First-principles data

ZrTiV4Mo6 (space group C2/m) | HSE | volume per atom: 15.0 A^3/atom